With r2SCAN+rVV10, we obtain for the reaction Hf(NMe2)4 → HfC8H24N4(H)* (in which the surface's O-H bond parts, with what it took from the surface in brackets; Hf(NMe2)4 = tetrakis(dimethylamido)hafnium) at a full inhibitor layer of trimethoxy(phenyl)silane (bound by SiPh(OMe)3 + H* → SiC8H11O2* + CH4O; 2.5 per nm²), less one molecule per cell, on amorphous HfO2 with 6.7 OH per nm² (1.19 nm² cell) (remark: one patch of a glass that a learned potential made; the reference layer relaxed to a lower form) a reacting N-H distance at the transition state of 1.23 Å and a reacting O-H distance at the transition state of 1.29 Å.